- amorphous In-Ga-Zn oxide (In:Ga:Zn = 5:1:3), O atom (bonded to 3 In and 1 Zn; 3.70 Å from the defect) at interstitial H (charge +1; as a hydroxyl; nearest metals In at 2.5 Å, In at 2.5 Å, In at 3.0 Å, In at 3.0 Å and In at 3.0 Å): r2SCAN (remark: not checked against measurements; a learned potential made the glass; without the cell's charged background, about 0.2 eV higher per unit of positive charge; with the core hole its sign may differ) initial-state O 1s binding-energy shift (relative to its element's mean in the defect-free film) 0.16 eV, initial-state O 1s binding-energy shift (relative to the same atom without the defect) -0.03 eV
- low-density amorphous InGaZnO4 (5.53 g/cm³), O atom (bonded to 1 In, 1 Ga and 2 Zn; 3.54 Å from the defect) at interstitial H (charge +1; as a hydroxyl; nearest metals In at 2.6 Å, In at 2.6 Å, Ga at 2.8 Å, Zn at 3.1 Å and In at 3.1 Å): r2SCAN (remark: not checked against measurements; a learned potential made the glass; includes a lasting rearrangement of the glass; without the cell's charged background, about 0.2 eV higher per unit of positive charge; with the core hole its sign may differ) initial-state O 1s binding-energy shift (relative to its element's mean in the defect-free film) 0.26 eV, initial-state O 1s binding-energy shift (relative to the same atom without the defect) 0.01 eV
- amorphous oxide with a metal composition of In:Ga:Zn = 3:2:1, O atom (bonded to 1 In, 1 Ga and 1 Zn; 2.70 Å from the defect) at an O vacancy holding one H (charge -1; as H on metal; the missing O was bonded to 2 In and 2 Ga; nearest metals Ga at 2.0 Å, In at 2.1 Å, In at 2.2 Å, Ga at 2.2 Å and In at 3.5 Å): r2SCAN (remark: not checked against measurements; a learned potential made the glass; metals trap two of the electrons, and in HSE06 such forms are almost never as stable as charge +1; without the cell's charged background, about 0.2 eV higher per unit of positive charge; with the core hole its sign may differ) initial-state O 1s binding-energy shift (relative to its element's mean in the defect-free film) -0.39 eV, initial-state O 1s binding-energy shift (relative to the same atom without the defect) -0.15 eV
- indium zinc oxide (amorphous, 2 In per 1 Zn), O atom (bonded to 3 In and 1 Zn; 3.30 Å from the defect) at interstitial H (charge -1; as H on metal; nearest metals In at 1.8 Å, In at 2.1 Å, In at 2.7 Å, Zn at 3.1 Å and Zn at 3.4 Å): r2SCAN (remark: not checked against measurements; a learned potential made the glass; usually not the lowest form at this charge; without the cell's charged background, about 0.2 eV higher per unit of positive charge; with the core hole its sign may differ) initial-state O 1s binding-energy shift (relative to its element's mean in the defect-free film) 0.15 eV, initial-state O 1s binding-energy shift (relative to the same atom without the defect) 0.18 eV
- amorphous oxide with a metal composition of In:Ga:Zn = 3:1:2, O atom (bonded to 1 In and 2 Zn; 3.93 Å from the defect) at an O vacancy holding two H (charge 0; as two H on metals; the missing O was bonded to 4 In; nearest metals In at 1.9 Å, In at 2.2 Å, In at 2.4 Å, In at 2.4 Å and Ga at 3.4 Å): r2SCAN (remark: not checked against measurements; a learned potential made the glass; with the core hole its sign may differ) initial-state O 1s binding-energy shift (relative to its element's mean in the defect-free film) 0.02 eV, initial-state O 1s binding-energy shift (relative to the same atom without the defect) -0.02 eV
- indium gallium oxide (amorphous, 1 In per 1 Ga), O atom (bonded to 2 In and 2 Ga; 3.95 Å from the defect) at an O vacancy (charge +2; the missing O was bonded to 1 In and 2 Ga; nearest metals In at 2.1 Å, Ga at 2.2 Å, Ga at 2.3 Å, Ga at 2.7 Å and Ga at 3.2 Å): r2SCAN (remark: not checked against measurements; a learned potential made the glass; includes a lasting rearrangement of the glass; without the cell's charged background, about 0.2 eV higher per unit of positive charge; with the core hole its sign may differ) initial-state O 1s binding-energy shift (relative to its element's mean in the defect-free film) 0.54 eV, initial-state O 1s binding-energy shift (relative to the same atom without the defect) 0.49 eV
- amorphous oxide with a metal composition of In:Ga:Zn = 5:1:6, O atom (bonded to 1 In and 3 Zn; 3.25 Å from the defect) at an O vacancy (charge +2; the missing O was bonded to 2 In and 2 Zn; nearest metals In at 2.5 Å, Zn at 2.6 Å, Zn at 2.6 Å, Zn at 2.6 Å and In at 2.7 Å): r2SCAN (remark: not checked against measurements; a learned potential made the glass; without the cell's charged background, about 0.2 eV higher per unit of positive charge; with the core hole its sign may differ) initial-state O 1s binding-energy shift (relative to its element's mean in the defect-free film) 0.14 eV, initial-state O 1s binding-energy shift (relative to the same atom without the defect) 0.33 eV
- indium zinc oxide (amorphous, 1 In per 3 Zn), O atom (bonded to 2 In and 2 Zn; 3.45 Å from the defect) at interstitial H (charge -1; as a hydroxyl; nearest metals Zn at 2.6 Å, In at 2.7 Å, In at 2.8 Å, Zn at 2.9 Å and Zn at 2.9 Å): r2SCAN (remark: not checked against measurements; a learned potential made the glass; it may ionize in a larger cell; metals trap two of the electrons, and in HSE06 such forms are almost never as stable as charge +1; without the cell's charged background, about 0.2 eV higher per unit of positive charge; with the core hole its sign may differ) initial-state O 1s binding-energy shift (relative to its element's mean in the defect-free film) 0.16 eV, initial-state O 1s binding-energy shift (relative to the same atom without the defect) -0.05 eV
- amorphous oxide with a metal composition of In:Ga:Zn = 2:1:1, O atom (bonded to 1 In, 1 Ga and 1 Zn; 2.93 Å from the defect) at interstitial H (charge -1; as H on metal; nearest metals In at 1.9 Å, In at 1.9 Å, In at 2.9 Å, Zn at 3.3 Å and Ga at 3.4 Å): r2SCAN (remark: not checked against measurements; a learned potential made the glass; usually not the lowest form at this charge; without the cell's charged background, about 0.2 eV higher per unit of positive charge; with the core hole its sign may differ) initial-state O 1s binding-energy shift (relative to its element's mean in the defect-free film) -0.22 eV, initial-state O 1s binding-energy shift (relative to the same atom without the defect) -0.16 eV
- amorphous oxide with a metal composition of In:Ga:Zn = 4:1:1, O atom (of a hydroxyl; neighbours Ga at 1.96 Å (which has 4 O), In at 2.28 Å (5 O), In at 2.35 Å (5 O); H at 0.972 Å; 0.97 Å from the defect) at interstitial H (charge +1; as a hydroxyl; nearest metals Ga at 2.4 Å, In at 2.7 Å, In at 2.7 Å, Ga at 2.9 Å and Ga at 3.1 Å): r2SCAN (remark: not checked against measurements; a learned potential made the glass; without the cell's charged background, about 0.2 eV higher per unit of positive charge; with the core hole its sign may differ) initial-state O 1s binding-energy shift (relative to its element's mean in the defect-free film) 1.61 eV, initial-state O 1s binding-energy shift (relative to the same atom without the defect) 1.94 eV
- amorphous oxide with a metal composition of In:Ga:Zn = 1:1:4, O atom (bonded to 1 In, 1 Ga and 1 Zn; 2.91 Å from the defect) at an O vacancy holding two H (charge +2; as one H on metal and a hydroxyl; the missing O was bonded to 1 In and 3 Zn; nearest metals Zn at 1.9 Å, Zn at 2.0 Å, Zn at 2.4 Å, In at 2.6 Å and Ga at 3.1 Å): r2SCAN (remark: not checked against measurements; a learned potential made the glass; without the cell's charged background, about 0.2 eV higher per unit of positive charge; with the core hole its sign may differ) initial-state O 1s binding-energy shift (relative to its element's mean in the defect-free film) 0.81 eV, initial-state O 1s binding-energy shift (relative to the same atom without the defect) 0.43 eV
- amorphous oxide with a metal composition of In:Ga:Zn = 2:1:2, O atom (bonded to 2 Ga and 1 Zn; 3.81 Å from the defect) at interstitial H (charge -1; as a hydroxyl; nearest metals Zn at 2.3 Å, In at 2.5 Å, Zn at 2.5 Å, In at 2.6 Å and Ga at 2.7 Å): r2SCAN (remark: not checked against measurements; a learned potential made the glass; it may ionize in a larger cell; metals trap two of the electrons, and in HSE06 such forms are almost never as stable as charge +1; includes a lasting rearrangement of the glass; without the cell's charged background, about 0.2 eV higher per unit of positive charge; with the core hole its sign may differ) initial-state O 1s binding-energy shift (relative to its element's mean in the defect-free film) 0.18 eV, initial-state O 1s binding-energy shift (relative to the same atom without the defect) 0.27 eV
- indium gallium oxide (amorphous, 3 In per 1 Ga), O atom (bonded to 3 In and 1 Ga; 2.95 Å from the defect) at interstitial H (charge -1; as a hydroxyl; nearest metals In at 2.6 Å, Ga at 2.6 Å, In at 2.8 Å, In at 2.8 Å and In at 3.1 Å): r2SCAN (remark: not checked against measurements; a learned potential made the glass; it may ionize in a larger cell; metals trap two of the electrons, and in HSE06 such forms are almost never as stable as charge +1; includes a lasting rearrangement of the glass; without the cell's charged background, about 0.2 eV higher per unit of positive charge; with the core hole its sign may differ) initial-state O 1s binding-energy shift (relative to its element's mean in the defect-free film) 0.08 eV, initial-state O 1s binding-energy shift (relative to the same atom without the defect) 0.14 eV
- amorphous oxide with a metal composition of In:Ga:Zn = 1:3:2, O atom (bonded to 2 Ga and 1 Zn; 3.49 Å from the defect) at interstitial H (charge +1; as a hydroxyl; nearest metals Zn at 2.5 Å, In at 2.5 Å, Ga at 2.5 Å, Zn at 2.6 Å and In at 2.7 Å): r2SCAN (remark: not checked against measurements; a learned potential made the glass; without the cell's charged background, about 0.2 eV higher per unit of positive charge; with the core hole its sign may differ) initial-state O 1s binding-energy shift (relative to its element's mean in the defect-free film) 0.23 eV, initial-state O 1s binding-energy shift (relative to the same atom without the defect) 0.21 eV
- amorphous oxide with a metal composition of In:Ga:Zn = 4:2:3, O atom (bonded to 3 In and 1 Ga; 3.34 Å from the defect) at an O vacancy holding one H (charge +1; as H on metal; the missing O was bonded to 3 In and 1 Zn; nearest metals In at 2.1 Å, In at 2.3 Å, Zn at 2.4 Å, In at 2.7 Å and Zn at 3.1 Å): r2SCAN (remark: not checked against measurements; a learned potential made the glass; without the cell's charged background, about 0.2 eV higher per unit of positive charge; with the core hole its sign may differ) initial-state O 1s binding-energy shift (relative to its element's mean in the defect-free film) -0.18 eV, initial-state O 1s binding-energy shift (relative to the same atom without the defect) -0.03 eV
- amorphous oxide with a metal composition of In:Ga:Zn = 1:1:2, O atom (bonded to 2 In, 1 Ga and 1 Zn; 2.81 Å from the defect) at an O vacancy holding one H (charge -1; as H on metal; the missing O was bonded to 1 Ga and 2 Zn; nearest metals Zn at 1.6 Å, Zn at 1.9 Å, Ga at 2.0 Å, Zn at 2.9 Å and Ga at 3.3 Å): r2SCAN (remark: not checked against measurements; a learned potential made the glass; it may ionize in a larger cell; metals trap two of the electrons, and in HSE06 such forms are almost never as stable as charge +1; without the cell's charged background, about 0.2 eV higher per unit of positive charge; with the core hole its sign may differ) initial-state O 1s binding-energy shift (relative to its element's mean in the defect-free film) -0.01 eV, initial-state O 1s binding-energy shift (relative to the same atom without the defect) 0.00 eV
- amorphous Ga-Zn oxide (Ga:Zn = 2:1), O atom (bonded to 1 Ga and 2 Zn; 3.22 Å from the defect) at an O vacancy holding one H (charge -1; as H on metal; the missing O was bonded to 2 Ga and 1 Zn; nearest metals Ga at 1.4 Å, Zn at 1.5 Å, Ga at 2.1 Å, Zn at 3.1 Å and Ga at 3.3 Å): r2SCAN (remark: not checked against measurements; a learned potential made the glass; metals trap two of the electrons, and in HSE06 such forms are almost never as stable as charge +1; without the cell's charged background, about 0.2 eV higher per unit of positive charge; with the core hole its sign may differ) initial-state O 1s binding-energy shift (relative to its element's mean in the defect-free film) -0.64 eV, initial-state O 1s binding-energy shift (relative to the same atom without the defect) -0.12 eV
- amorphous Ga-Zn oxide (Ga:Zn = 1:5), O atom (bonded to 1 Ga and 2 Zn; 3.63 Å from the defect) at interstitial H (charge -1; as H on metal; nearest metals Zn at 1.6 Å, Zn at 1.8 Å, Zn at 1.9 Å, Zn at 3.3 Å and Zn at 3.4 Å): r2SCAN (remark: not checked against measurements; a learned potential made the glass; usually not the lowest form at this charge; without the cell's charged background, about 0.2 eV higher per unit of positive charge; with the core hole its sign may differ) initial-state O 1s binding-energy shift (relative to its element's mean in the defect-free film) -0.11 eV, initial-state O 1s binding-energy shift (relative to the same atom without the defect) 0.04 eV